Hf₃Zr₂Sn₂ (C2/m, #12), 119Sn Mössbauer effect by r²SCAN → Sn isomer shift relative to CaSnO₃ or SnO₂ 1.55 mm/s, Sn quadrupole splitting 0.36 mm/s, Vzz(Sn) -4.09 ×10²¹ V/m², EFG asymmetry parameter η at the Sn site 0.68
RhPdZnSn (I-4m2), 119Sn Mössbauer spectrum by r²SCAN → Sn isomer shift relative to CaSnO₃ or SnO₂ 1.33 mm/s, Sn quadrupole splitting 0.53 mm/s, Vzz(Sn) -6.44 ×10²¹ V/m², EFG asymmetry parameter η at the Sn site 0.00